Crystal & Space group & Functional & Remark & E_f [eV per atom] \\
\hline
Sc2Nb2AuAg & Cm & PET-OMat-S (machine-learned potential) & - & -0.12 \\
BiAu3 & Pmmn & MS2 & doubtful: it includes the strain energy of another functional's geometry & 0.03 \\
Co4Rh & Immm & MACE-MPA-0 (machine-learned potential) & - & 0.04 \\
ordered Hf0.5Ti0.5NbO4 & Pmmm & DFT-PBEsol & - & -2.99 \\